DFT results

We ran GGA-PBEsol on the band of the symmetric C-H stretch of CH3 bonded to Si (3 modes per cell) at the reacting site before the step O-H* + HfCl4 → O-HfCl3* + HCl on α-cristobalite SiO2(101) with a trimethylsiloxy grafting density of 2.4 nm⁻² and 2.4 OH groups per nm² (slab model with a cell area of 1.6 nm²) (remark: one of several forms of this termination) and found that its average length of the stretching bonds is 1.103 Å.
We ran harmonic transition-state theory on RPBE//rev-vdW-DF2 on the N2O* → N2* + O* step on the (0001) facet of Ru precovered with 1.3 COD per nm² (1.59 nm² cell, cod: 1,5-cyclooctadiene) and found that its decadic logarithm of the forward rate coefficient in s⁻¹ at 200 °C is 12.8, its decadic logarithm of the forward rate coefficient in s⁻¹ at 300 °C is 12.9, its decadic logarithm of the forward rate coefficient in s⁻¹ at 400 °C is 13.0, its 300 °C reverse rate constant per site at unit coverages, log10(k/s⁻¹) is -14.1 and its log10 of the reactive sticking probability at 300 °C, assuming no blocking by the layer is -2.3.
When O interstitial in amorphous In-Ga-Zn-O (In:Ga:Zn = 5:1:6) (at a site where it rests at charge 0 as a peroxide ion, with O bonded to In at 2.17 Å, Zn at 2.21 Å, In at 2.55 Å, and O bonded to In at 2.13 Å, In at 2.38 Å, In at 2.41 Å, Fermi level at the conduction band minimum, against ½O2) is calculated with r²SCAN (remark: a learned potential made the glass; not checked against measurements, and a related check on crystals missed; one site in one model), the defect formation energy, q = -2 is -1.06 eV.
When a substitutional titanium impurity at the aluminum site adjacent to a substitutional silicon impurity at the aluminum site in w-aluminum nitride (charge +1, spin 1/2, about C1 symmetry, nucleus: Al with 4 N at 1.87 to 1.95 Å, 3.17 Å from the atom with the most spin) is calculated with r2SCAN on HSE06 geometries (remark: the isotropic part lacks core polarization), the ²⁷Al Fermi contact coupling A_iso is 14.0 MHz and the ²⁷Al anisotropic hyperfine constant b (A∥ = a + 2b) is 1.25 MHz.
When a substitutional zirconium impurity at the lanthanum site adjacent to a substitutional hafnium impurity at the lanthanum site in hexagonal lanthanum oxide (charge +1, spin 1/2, about Cs symmetry, nucleus: La with 7 O at 2.38 to 2.89 Å, 3.49 Å from the atom with the most spin, mean of 2 alike) is calculated with PBEsol on HSE06 geometries (remark: this charge is never the stable one), the N↑ − N↓ in the atom's Voronoi cell is 0.097 electrons.
We ran DD-PBE0 on HSE06 geometries on a substitutional tungsten impurity at the hafnium site adjacent to a substitutional aluminum impurity at the hafnium site in ordered Hf0.5Zr0.5O2 (Pc) (polar orthorhombic phase, Hf and Zr in alternate (001) planes, charge -2, spin 3/2, about C1 symmetry, nucleus: O with 1 Zr at 2.11 Å, 1 W at 2.13 Å and 1 Hf at 2.14 Å, 2.13 Å from the atom with the most spin) (remark: the sign means little, as η is near 1) and found that its ¹⁷O NQCC is -2.09 MHz.
We ran RPBE on r2SCAN geometries on Cr impurity in nickel disilicide (Fm-3m) (Δμ_i ≤ 0 and vacancy E_f ≥ 0 as the only bounds on the rich limits, no limits from other compounds) (remark: not checked against measurements) and found that its equilibrium interstitial diffusion activation energy Q in the Ni-rich limit, measured from its lowest-energy site is 4.31 eV and its equilibrium interstitial diffusion activation energy Q in the Si-rich limit, measured from its lowest-energy site is 4.37 eV.
We ran harmonic transition-state theory on RPBE//rev-vdW-DF2 on the reaction HfH(cyclo[CCHCHCHCH])Cp(NH)* → HfH(cyclo[CCHCHCHCH])(NH)* + (Cp)* on Hf/N-terminated HfN(100) (remark: the saddle has no imaginary mode on a rigid slab; the barrier may be too low, as DFT didn't follow the whole path) and found that its decadic logarithm of the forward rate coefficient in s⁻¹ at 200 °C is 0.2, its decadic logarithm of the forward rate coefficient in s⁻¹ at 300 °C is 2.3, its decadic logarithm of the forward rate coefficient in s⁻¹ at 400 °C is 3.7 and its 300 °C reverse rate constant per site at unit coverages, log10(k/s⁻¹) is 3.9.
We ran HISS on a V_N–H pair near the Si3N4/GaN heterointerface on the polar faces (3.9 Å deep in GaN, interface 1, Ga-face (0001) GaN/Si3N4) (remark: one site in one model; not checked against measurements) and found that its hydrogen binding energy (positive when bound, relative to the free atom) for a charge-conserving reaction at q = +1 is 1.46 eV, its hydrogen binding energy (positive when bound, relative to the free atom) for a charge-conserving reaction at q = 0 is 2.52 eV, its hydrogen binding energy (positive when bound, relative to the free atom) for a charge-conserving reaction at q = -1 is 1.91 eV and its binding energy with respect to free atomic hydrogen for a Fermi level at the GaN conduction-band edge (positive means favourable) is 2.11 eV.
When the reaction TiCpCl3* → TiCl3* + (Cp)* on Al-terminated γ-TiAl(110) precovered with 3.7 CH3CH(CH2)CH3 per nm² (1.37 nm² cell) is calculated with optB88-vdW//rev-vdW-DF2 (remark: the same calculation in rev-vdW-DF2 missed its lab check on clean surfaces' barriers; the surface itself rearranges; the layer rearranges into a higher form than its reference, and a lower one may exist; may include a further rebuilding of the surface; no saddle, and the path may rise further), the peak energy of the proposed reaction pathway with respect to the adsorbed reactant is 1.75 eV and the maximum energy along the proposed reaction path, relative to the gas-phase reactant is 1.01 eV.
When HCOOH* → HCOO* + H* on Ir(211) already carrying 12.8 × 10¹⁴ F adatoms/cm² (periodic surface cell of 1.09 square nanometres) is calculated with r2SCAN+rVV10//rev-vdW-DF2 (remark: the same calculation in rev-vdW-DF2 missed its lab check on clean surfaces' barriers; the barrier may be too high, as the path starts above the reactants' lowest state; the layer rearranges into a higher form than its reference, and a lower one may exist), the intrinsic activation energy of the surface step, from the adsorbed reactant is 1.57 eV, the E_a,rev (from separately adsorbed products) is 1.24 eV, the apparent activation energy relative to the gas-phase reactant is 0.21 eV and the change in transition-state energy from the clean surface, with both energies relative to the gas is 1.28 eV.
When a C atom (bonded to H and 2 C, and to Si of the surface; one of 2 alike) of intact adsorbed aniline on clean Si(111)-(2×2) adatom–rest-atom surface (adsorption density 0.65 nm⁻²) is calculated with HSE06 ΔSCF on r2SCAN+rVV10 geometries (remark: not checked against measurements; the real surface's full reconstruction is left out), the ΔE_B C 1s vs. gas-phase aniline C bonded to H and 2 C, mean over 2 such atoms is -0.92 eV.
When cleavage of SiH2I2* into SiH2I* and I* on NiSi(111) with Ni/Si termination and 1.9 preadsorbed EtCp per nm² (periodic surface cell of 1.54 square nanometres) is calculated with RPBE//rev-vdW-DF2 (remark: the reactant is unbound in this method, so this means little), the intrinsic activation energy of the surface step, from the adsorbed reactant is 0.00 eV.
When polar orthorhombic (Pca21) HfO2 with Gd on 12.5% of the cation sites and compensating vacancies on 3.12% of the O sites (epitaxially strained to the (001) plane of the polar phase at +2% biaxial strain, in its own lowest-energy orientation, single Hf28Gd4O62 SQS) is calculated with GGA-PBEsol (remark: not checked against measurements), the relative energy (polar Pca2_1 film = 0) is -15.8 meV per formula unit.
When a Ga atom (bonded to 4 O; 3.99 Å from the defect) at an O vacancy holding two H (charge 0; as two H on metals; the missing O was bonded to 4 Zn; nearest metals Zn at 2.0 Å, Zn at 2.1 Å, Zn at 2.4 Å, Zn at 2.8 Å and Zn at 2.9 Å) in gallium zinc oxide (amorphous, 1 Ga per 5 Zn) is calculated with LAK on r2SCAN geometries (remark: such values missed their lab check; a learned potential made the glass; includes a lasting rearrangement of the glass), the ⁷¹Ga quadrupole coupling C_Q (eQV_zz/h) is -11.2 MHz.
When a surface Co atom (bonded to 9 Co, and to Ti of the adsorbate; 0.1 Å below the adsorbate-free surface's top heavy atom) beside the adsorbed product of the step TiCl4 → TiCl3* + Cl* on clean (0001) surface of cobalt (adsorption density 1.19 nm⁻²) is calculated with r2SCAN ΔSCF on r2SCAN+rVV10 geometries (remark: its lab check passed, but had no case like this; its calibration, in a metal, may not carry over; the product may have lower forms; about the mean of a spin-split line), the Co 2p3/2 BE (vs. E_F, one-point calibration to experiment) is 778.59 eV.
We ran PBEsol ΔSCF on HSE06 geometries on an Al atom (bonded to 1 H at 1.69 Å and 4 O at 1.80 to 1.88 Å; bonded to the added H; 1.7 Å into the amorphous Al2O3 from the interface at the Ga face (0001) of Al0.25Ga0.75N) at interstitial H (charge -1; 0.3 Å into the amorphous Al2O3 from the interface at the Ga face (0001) of Al0.25Ga0.75N) in a stack of Al2O3/Al0.25Ga0.75N(0001) (remark: atoms' shifts narrowly missed their lab check; one small model of the interface; the glass has partly ordered; the frozen core made Al's shifts 12% off in test molecules; includes this model's interface dipole) and found that its ΔBE(Al 2p) vs. the interior average of defect-free Al0.25Ga0.75N is 0.00 eV, its initial-state component of the Al 2p binding-energy shift, referenced to the average peak position inside the pristine Al0.25Ga0.75N is -0.43 eV and its core-hole relaxation part of the Al 2p chemical shift with respect to the mean line inside the defect-free Al0.25Ga0.75N is 0.43 eV.
We ran r2SCAN-D4//ωB97X-D3(BJ) on the gas-phase conversion of Ga(C2H5)(OH)2 to Ga(OH)3 via protonolysis by H2O with release of C2H6 and found that its ΔH of reaction at 298 K is -65.3 kJ mol⁻¹.
We ran r²SCAN on a Ga atom (with a share of the trapped electrons; neighbours O at 1.86, 1.87 and 1.91 Å; nearest metal In at 2.64 Å; 2.58 Å from the defect) at an O vacancy holding one H (charge -1; as H on metal; the missing O was bonded to 1 In, 1 Ga and 1 Zn; nearest metals Zn at 1.7 Å, In at 2.0 Å, Ga at 2.6 Å, Ga at 3.4 Å and Ga at 3.6 Å) in InGaZnO4 quenched into the amorphous state at 3 K ps⁻¹ (remark: such values missed their lab check; a learned potential made the glass; metals trap two of the electrons, and in HSE06 such forms are almost never as stable as charge +1) and found that its ⁷¹Ga quadrupole coupling C_Q (eQV_zz/h) is 29.4 MHz and its EFG asymmetry parameter η is 0.09.
When an In atom (bonded to 6 O; 3.26 Å from the defect) at interstitial H (charge +1; as a hydroxyl; nearest metals Ga at 2.4 Å, Ga at 2.5 Å, In at 2.6 Å, Ga at 2.9 Å and In at 3.3 Å) in amorphous In-Ga oxide (In:Ga = 1:2) is calculated with r²SCAN (remark: not checked against measurements; a learned potential made the glass; includes a lasting rearrangement of the glass; without the cell's charged background, about 0.2 eV higher per unit of positive charge; with the core hole its sign may differ), the ΔE_B(In 1s, initial state) with respect to the pristine-film In average is -0.22 eV and the change in the atom's initial-state In 1s binding energy on introducing the defect is 0.01 eV.
We ran transition-state theory on HSE06-D3(BJ)//r2SCAN+rVV10 on the reaction CoCp(CO)2 → Co(C5H5)(CO)* + CO (neutral ligand's displacement) on hydroxylated m-HfO2(-111) with 2.3 terminal and 2.3 bridging OH groups per nm² (1.31 nm² simulation cell) (remark: not checked against measurements; a spin crossing wasn't calculated; its electronic state is in doubt; the barrier may be largely the molecule's release from another site; the products lie above the transition state) and found that its log10 k (s⁻¹) for barrier crossing from the adsorbed state, 300 °C is 3.2 and its log10 k (s⁻¹) for barrier crossing from the adsorbed state, 400 °C is 4.9.
When diamond (Fd-3m) with Sb_C defects at a concentration of 5.5×10²¹ cm⁻³ (site fraction 3.12%) (without spin-orbit coupling, periodic arrangement of neutral dopant atoms, undoped bulk r2SCAN cell dimensions) is calculated with LAK on r2SCAN geometries (remark: not checked against measurements), the doping shift ΔE_v of the lowest-energy component of the split VB edge is -1.997 eV, the share of the valence-band-edge spectral weight in the lowest split level is 12 %, the doping-induced shift of the second-lowest sublevel of the split valence band edge is 0.307 eV and the spectral weight w of the second-lowest-lying state split from the VB edge is 80 %.
We ran B3LYP-D4/C-PCM with 12 explicit outer waters on [VO(H3SiO4)(H2O)4]+ (solvent: water) (octahedral, doublet, ligand bound by 1 O, protonated at O ×3; ligand, in any protonation state: silicate) and found that its mean length of the bonds between V and ligand O is 1.934 Å, its average vanadium–oxo bond length is 1.597 Å, its average vanadium–water bond length is 2.118 Å, its number of hydrogen bonds donated to outer-sphere water molecules is 9 and its number of hydrogen bonds donated to the solute by outer-shell water molecules is 3.
We ran HSE06 on r2SCAN geometries on Si-doped InN (P63mc, 6.25% of In sites substituted, 2.0×10²¹ cm⁻³) (without spin-orbit coupling, periodic arrangement of neutral dopant atoms, undoped bulk r2SCAN cell dimensions) (remark: not checked against measurements) and found that its doping shift ΔE_v of the lowest-energy component of the split VB edge is -0.634 eV, its share of the valence-band-edge spectral weight in the lowest split level is 8 %, its doping-induced shift of the second-lowest sublevel of the split valence band edge is -0.048 eV and its spectral weight w of the second-lowest-lying state split from the VB edge is 78 %.
When a B atom (in BCl2; bonded to 2 Cl, and to O of the surface) of the adsorbed product of the step BCl3 → BCl2* + Cl* on bare, unpassivated (0001) surface of the α polymorph of Al2O3 (adsorption density 0.73 nm⁻²) is calculated with r2SCAN on r2SCAN+rVV10 geometries (remark: the product may have lower forms), the Bader charge on B in the ground state is 2.19 e.
We ran HSE06 on r2SCAN geometries on an O atom (bonded to 3 In; 2.27 Å from the defect) at interstitial H (charge -1; as H on metal; nearest metals Zn at 1.7 Å, In at 1.9 Å, In at 2.7 Å, In at 3.3 Å and Ga at 3.3 Å) in amorphous In-Ga-Zn oxide (In:Ga:Zn = 5:1:3) (remark: such values missed their lab check; a learned potential made the glass; usually not the lowest form at this charge) and found that its ¹⁷O C_Q is 5.97 MHz.
We ran LAK on r2SCAN geometries on AlSb (F-43m) with C on 3.12% of the Sb sites (5.4×10²⁰ cm⁻³) (periodic array of neutral dopants, at the undoped r2SCAN+rVV10 lattice, no spin-orbit coupling) (remark: not checked against measurements) and found that its ΔE_VBM (doped minus undoped, host cores aligned) is 0.057 eV, its Bloch character retained by the valence band edge is 95 % and its C share of the VB edge is 0.9 %.
When P on N's site next to a vacancy of Ga in wurtzite GaN (P63mc) (net spin 1 μB at charge -2 and 0 μB at charge -3) is calculated with HISS + one-dimensional multiphonon theory with HSE06 coupling (remark: the same atoms are lower as another defect; such values missed their lab check badly, and real capture can be far faster), the direct MPE electron capture cross section at room temperature (initial charge -2) is 6e-20 cm².
When the reactant adduct in the vapor-phase protolysis step Ta(CH3)Cl2F2 + HF → TaCl2F3 + CH4 (2S+1 = 1) is calculated with PW6B95-D3(BJ)//ωB97X-D3(BJ) (remark: not checked against measurements), the ΔH_298 with respect to the isolated reactants is -16.1 kJ mol⁻¹.
When a substitutional copper impurity at the boron site in cubic boron arsenide (F-43m) (lowest-energy configuration for each charge state) is calculated with DD-r2SCAN (remark: the spin is unsure; not checked against measurements), the acceptor ionization energy (−1/0) is 0.46 eV, the linear pressure coefficient of ε(0/-1) − E_VBM is 0 meV/GPa and the pressure dependence of the (0/-1) level depth below E_C, d(E_C − E_T)/dP is -6 meV/GPa.
We ran LAK on r2SCAN geometries on an O atom (bonded to 4 Zn; 3.06 Å from the defect) at an O vacancy holding one H (charge +1; as H on metal; the missing O was bonded to 1 In and 3 Zn; nearest metals Zn at 1.9 Å, Zn at 1.9 Å, In at 2.4 Å, Zn at 2.8 Å and In at 3.0 Å) in indium zinc oxide (amorphous, 1 In per 2 Zn) (remark: such values missed their lab check; a learned potential made the glass; includes a lasting rearrangement of the glass) and found that its ¹⁷O C_Q is 1.62 MHz.
When a substitutional platinum impurity at the germanium site in rutile germanium dioxide (charge +1, spin 1/2, about D2h symmetry) is calculated with DD-PBE0 on HSE06 geometries, the spin population summed over all Ge atoms is -0.01 electrons, the spin population summed over all O atoms is 0.58 electrons and the spin population summed over all Pt atoms is 0.44 electrons.